crystal & case & functional & remark & segregation energy from its most stable site in bulk Cu (negative if bound) (most stable site) [eV] \\
\hline
F segregated to the Σ11 (332)[1$\bar{1}$0] symmetric tilt GB in face-centred cubic Cu & boundary loaded with 0.83 solute atoms per nm² & PBEsol & the same calculation in r2SCAN missed its lab check & -0.77 \\